Gd substituting for Ta (14-fold site) in Ta2Se [P4/nmm] (1 in 16) was studied in r2SCAN+D3(BJ), where its average DOS within approximately ±0.4 eV of the Fermi level equals 0.516 states/eV per atom and its degree of spin polarisation around EF equals -2.07 %. W replacing Cu (W_Cu) (site 2 of 2) in Cu3AsSe4 [I-42m] (1 in 12) was studied in r2SCAN+SOC, where its average DOS within approximately ±0.4 eV of the Fermi level equals 0.382 states/eV per atom.